formula; space group; case; theory; remark; result
Cl-covered Si(001)-2×1 with rebonded SB steps; -; "reaction H2(g) + Cl* → H* + HCl(g) (exchange with a surface group; the two bonds swap partners) at a surface Si atom that is rebonded to a step, 4.73 nm² cell"; transition-state theory on HSE06-D3(BJ)//r2SCAN+rVV10; not checked against measurements; "log rate (base 10, s⁻¹ per free site) with the gas at 1 Torr as the initial state, at 400 °C -10.1; log rate (base 10, s⁻¹ per free site) with the gas at 1 Torr as the initial state, at 600 °C -6.8; log rate (base 10, s⁻¹ per free site) with the gas at 1 Torr as the initial state, at 800 °C -4.7; log rate (base 10, s⁻¹ per free site) with the gas at 1 Torr as the initial state, at 1000 °C -3.2"
molybdenum phosphide; P-6m2, #187; vacancy-mediated Al diffusion, on P's site, paired with a vacancy of P; r²SCAN; -; "net Bader charge of the Al atom in the transition state 1.53 e; magnetic moment of Al at the transition state 0.0 μ_B; relaxation volume at the saddle point 0.0 Å³; nearest aluminum-molybdenum distance at the transition state 2.53 Å; nearest aluminum-phosphorus distance at the transition state 3.08 Å"
Ge-substituted Pca2₁ Hf0.5Zr0.5O2, 6.25% of cation sites; -; (001) film at +1% biaxial strain, one quasi-random Hf15Zr15Ge2O64 cell, lowest unconstrained path found for polarization reversal in 32 formula units; r2SCAN+rVV10; -; "transition-state cell volume normalized per cation site 34.18 Å³; calculated band gap (at the transition state) 4.46 eV"
gas-phase dissociative ionization e⁻ + Ir(hfac)(cod) → Ir(hfac) + cod⁺ + 2 e⁻; -; cod: 1,5-cyclooctadiene, hfac: hexafluoroacetylacetonato; B2GP-PLYP-D3(BJ)//ωB97X-D3(BJ); not checked against measurements; thermochemical reaction threshold ΔE(0 K) 14.03 eV
diamond-cubic germanium; Fd-3m, #227; Pt substitutional (Pt_Ge), net spin 1 μB at charge +1 and 0 μB at charge 0; r²SCAN; "the spin is unsure; such barriers missed their lab check, and real ones can be far lower"; classical h⁺ capture barrier (CCD curve crossing, q_initial = 0) 0.01 eV
bcc W asymmetric Σ27 35.4° (1 -4 1)/(-11 -4 5) grain boundary with interstitial O; -; site ranked 2 of 88 from the most stable by a learned potential, 0.78 solute atoms per nm²; r²SCAN; "not checked against measurements; the solute changed the boundary's structure"; E_seg relative to the most stable site in bulk W (negative if bound) -3.39 eV
MoCl4/CH3OH thermal ALD process for Mo on Mo(111); -; doses: 10 Pa for 2 s then 100 Pa for 10 s, with 5 s purges; a mean-field microkinetic model on RPBE//rev-vdW-DF2 (worse than guessing on published processes); "this model missed its lab check; saturation is unsure, as dense layers rebuild the surface; no growth of Mo; that may be false, as this functional puts deposition too far uphill"; "net growth per cycle of molybdenum at a deposition temperature of 100 °C 0.00 atoms/nm²; net growth per cycle of molybdenum at a deposition temperature of 200 °C 0.00 atoms/nm²; net growth per cycle of molybdenum at a deposition temperature of 300 °C -0.074 atoms/nm²"
α-cristobalite SiO2(101) terminated by 4.9 non-geminal single silanol groups per nm²; -; "reaction O-Hf(NEtMe)3* → O-Hf(NEtMe)(NMeCHMe)* + HNEtMe (hydrogen transfer between ligands; following O-H* + Hf(NEtMe)4 → O-Hf(NEtMe)3* + HNEtMe; the grafted Hf is bonded to one O and one OH of the surface), 1.63 nm² cell"; r2SCAN+rVV10; "not checked against measurements; other bonds change too"; "reaction energy with products at infinite separation 1.92 eV; energy of reaction to the adsorbed products (desorption not included) 0.63 eV; product desorption energy 1.29 eV"
Mo native oxide, modeled as a-MoO3 with 4.1 OH/nm²; -; "reaction hexyne → C6H10* (in which its C bonds to the surface's O; hexyne = 3-hexyne), 1.46 nm² cell, gas at 10 Pa"; transition-state theory on r2SCAN+rVV10; "this method missed its lab check on sticking probabilities; one patch of a glass that a learned potential made; the path was followed in a higher electronic state; with estimated vibrations"; "lg(A/s⁻¹) for the forward reaction of the adsorbed reactant, T = 250 °C 11.9; log10 k_fwd (k_fwd in s⁻¹, adsorbed reactant) at 250 °C 1.2"
the gas-phase dissociative ionization e⁻ + Mn(MeCp)(CO)2 → Mn(CO)2 + MeCp⁺ + 2 e⁻; -; -; r2SCAN-D4//ωB97X-D3(BJ); "not checked against measurements; a ground state's spin is unsure"; thermochemical reaction threshold ΔE(0 K) 11.32 eV
zinc-blende boron phosphide; F-43m, #216; Ta substitutional on B (Ta_B); r2SCAN with HSE06 band edges; "a charge may not be stable; unreliable, as a larger cell changes the relaxation energy greatly"; average phonon energy for electron capture in charge state +1 22 meV
Mo(CO)(ads) on Mo3Si(110) with Si termination; -; -; RPBE//rev-vdW-DF2; the same calculation in rev-vdW-DF2 missed its lab check; formation energy relative to Mo(s), CH4(g), H2O(g) and H2(g) 2.34 eV